Calculated properties

We ran TASK on r²SCAN geometries on hydrogen-doped rutile GeO2 (P42/mnm), 1.04% O-site substitution, 7.5×10²⁰ cm⁻³ (neutral dopants in a periodic supercell, undoped r2SCAN lattice parameters, without SOC) (remark: not checked against measurements) and found that its valence-band shift ΔE_v relative to the undoped crystal, aligned at the host cores is -0.030 eV, its unfolded spectral weight of the valence band maximum is 97 %, its hydrogen character of the valence band edge is 0.0 %, its CBM shift upon doping, with host-core alignment is 0.082 eV, its unfolded spectral weight of the conduction band minimum is 98 % and its CBM weight on H is 0.6 %. We ran r2SCAN on an In atom (bonded to 5 O; 3.61 Å from the defect) at an O vacancy holding one H (charge -1; as H on metal; the missing O was bonded to 1 In, 1 Ga and 1 Zn; nearest metals Ga at 1.5 Å, In at 1.8 Å, Zn at 2.1 Å, In at 3.6 Å and In at 3.6 Å) in amorphous In-Ga-Zn-O (In:Ga:Zn = 2:1:1) (remark: not checked against measurements; a learned potential made the glass; it may ionize in a larger cell; metals trap two of the electrons, and in HSE06 such forms are almost never as stable as charge +1; without the cell's charged background, about 0.2 eV higher per unit of positive charge; with the core hole its sign may differ) and found that its initial-state In 1s core-level shift (CLS) from the mean In binding energy in the defect-free film is -0.13 eV and its In 1s binding energy shift in the initial-state approximation, relative to the same atom without the defect is 0.01 eV. When the etch step (*C)2(*CH)CH + HCl(g) → (*C)2CHCl + *CH2 (HCl breaking the C-C dimer bond) on diamond(100)-(2×1), with one H on each dimer atom (in-plane cell area of 1.01 nm²) is calculated with HSE06-D3(BJ)//r²SCAN+rVV10 with a CCSD(T) cluster correction (remark: not checked against measurements), the pre-reaction adsorption energy (negative = favorable) is -0.16 eV and the energy of the product state with respect to the non-interacting reactants is 1.51 eV. When an O atom (bonded to 1 In, 1 Ga and 2 Zn; 3.34 Å from the defect) at an O vacancy (charge +2; the missing O was bonded to 2 In and 1 Ga; nearest metals Ga at 2.0 Å, In at 2.2 Å, In at 2.5 Å, Ga at 3.3 Å and Zn at 3.6 Å) in amorphous In-Ga-Zn-O (In:Ga:Zn = 2:1:2) is calculated with HSE06 on r²SCAN geometries (remark: such values missed their lab check; a learned potential made the glass; includes a lasting rearrangement of the glass), the ¹⁷O quadrupolar coupling constant C_Q is 2.62 MHz. We ran PBEsol on HSE06 geometries on a Pd dopant on a Sn site in tetragonal rutile tin(IV) oxide (charge +1, spin 1/2, about C2v symmetry, nucleus: Sn with 6 O at 2.06 to 2.09 Å, 4.87 Å from the atom with the most spin, mean of 4 alike) (remark: the isotropic part lacks core polarization) and found that its Fermi contact term of the ¹¹⁹Sn hyperfine interaction is 11.0 MHz and its anisotropic part (A∥ − a)/2 of the ¹¹⁹Sn hyperfine interaction is -0.11 MHz. When a Na dopant on a Zn site next to an Ag dopant on a Zn site in zincblende zinc monosulfide (space group No. 216) (most stable configuration of each charge state) is calculated with DD-r²SCAN (remark: not checked against measurements), the relaxation volume in charge state 0 is 20.6 Å^3, the minimum dE_f/dε over defect orientations for biaxial tensile strain in the (001) plane, charge state 0 is -124 meV/%, the largest (most positive or least negative) strain derivative of the formation energy among defect orientations, (001) biaxial tension, q = 0 is 2 meV/%, the strain derivative of the defect formation energy for uniaxial stress along [110] (tensile strain positive), charge state 0, minimum over defect orientations is -78 meV/% and the strain sensitivity of the defect formation energy under [110] uniaxial tensile stress, signed maximum over orientations (q = 0) is 46 meV/%. When gaseous CoCp(CO)(CNMe) (name: carbonyl(cyclopentadienyl)(methyl isocyanide)cobalt) is calculated with B2GP-PLYP-D3(BJ)//ωB97X-D3(BJ) (remark: the double hybrid and the other functionals disagree; an electronic state is unsure), the ionization energy without geometry relaxation is 7.42 eV. We ran r2SCAN on CaO (burnt lime) (space group No. 225) (fully relaxed (001)[110] shear deformation) (remark: not checked against measurements) and found that its engineering shear strain at peak shear stress is 28 %. We ran r²SCAN+rVV10 on ClF3 on the hydroxylated (111) surface of cubic bixbyite In2O3, 3.4 bridging OH nm⁻² (intact molecule, surface coverage 0.56 nm^-2) (remark: partly dissociated, with a bond stretched by over 18%; at best metastable, as a reacted form is lower in r2SCAN+rVV10) and found that its net Bader charge of the adsorbate is -0.47 e and its adsorption-induced vacuum level shift is 0.78 eV. When the reaction SiCl3* → SiCl2* + Cl* (further dissociation; following Si2Cl6 → SiCl3* + SiCl3*; the grafted Si is bonded to one Si of the surface; SiCl3 = trichlorosilyl) on clean Si(100)-p(2×2) with buckled dimers (surface supercell of 1.18 nm²) is calculated with r²SCAN+rVV10 (remark: not checked against measurements; the path was followed in a higher electronic state), the activation energy barrier (E_a) is 0.81 eV and the reverse reaction barrier is 1.28 eV. We ran HSE06 on lanthanum and vanadium co-doped Hf0.5Zr0.5O2, monoclinic P21/c polymorph, 9.38% and 9.38% of cation sites respectively (zero external stress, random alloy modelled by one Hf13Zr13La3V3O64 SQS) (remark: not checked against measurements) and found that its average high-frequency dielectric constant ε_∞ is 4.53. When a Ga atom (bonded to 4 O; 3.97 Å from the defect) at an O vacancy holding one H (charge +1; as H on metal; the missing O was bonded to 1 In and 2 Ga; nearest metals Ga at 1.7 Å, In at 2.2 Å, Ga at 2.4 Å, In at 3.2 Å and Ga at 3.6 Å) in amorphous In-Ga mixed oxide with a molar In-to-Ga ratio of 1:2 is calculated with HSE06 on r²SCAN geometries (remark: such values missed their lab check; a learned potential made the glass), the NQCC C_Q for Ga-71 is -19.4 MHz. When the reaction cyclo[CH(Si)CHCHCHCH]* → (Cp)* + Si* on Ni/Si-terminated NiSi(010) (axes b < a < c) is calculated with rev-vdW-DF2 (remark: this method missed its lab check), the forward barrier E_a,fwd, referenced to the adsorbed reactant is 0.47 eV. We ran RPBE on r²SCAN geometries on Os in solid solution in intermetallic Ru2Al3 (space group No. 139) (Δμ_i ≤ 0 and vacancy E_f ≥ 0 as the only bounds on the rich limits, no limits from other compounds) (remark: the same calculation in r2SCAN missed its lab check; this route is in doubt) and found that its equilibrium E_a for Ru-vacancy-assisted diffusion from the ground-state site, Ru-rich is 5.15 eV, its equilibrium activation energy Q for diffusion via Al vacancies in the Ru-rich limit, measured from its lowest-energy site is 2.94 eV, its equilibrium activation energy Q for diffusion via Ru vacancies in the Al-rich limit, measured from its lowest-energy site is 3.47 eV and its equilibrium E_a for Al-vacancy-assisted diffusion from the ground-state site, Al-rich is 6.87 eV. When the etch step (*Cl)2(*O)TiCl2 → the surface without it + TiCl4(g) (TiCl4 leaving; once the site has reacted with 4 HCl) on bare anatase TiO2(001) (1.28 nm² cell) is calculated with ωB97M-V//r²SCAN+rVV10 (remark: not checked against measurements; it's only for a move to another site; the surface is metastable, as it has a lower form), the surface reaction energy before product desorption is 1.10 eV. We ran ωB97M-V/C-PCM//B3LYP-D4 on aqueous-phase Hf–N bond scission by F⁻ in the model cluster HfF3-NHHf(OH)3 for the oxidised surface of hafnium nitride (3 additional explicit H₂O, etchant at 1 mol L⁻¹, path starting with binding of the new group at the metal center) (remark: this method missed its lab check; the change with temperature is unreliable; the metal has fewer neighbors than in many solids, so may react far more easily than its film; the metal may hold too few waters; ωB97M-V's barriers on metals are below measured ones; forms with a further bridge, which can be much lower, were left out) and found that its base-10 logarithm of the per-bond Eyring rate in s⁻¹ at 80 °C and an etchant concentration of 1 mol L⁻¹ is -4.5.